Simulation summary

| compound | system | method | length of the new H-S bond in the product [Å] |
|---|---|---|---|
| clean ruthenium (0001) surface | reaction C8H17S* → C8H16 + SH* at a full inhibitor layer of 1-octanethiol (bound by OctSH → C8H17S* + ½ H2; 5.7 per nm²), surface cell area 1.57 nm² | r2SCAN+rVV10 | 1.37 |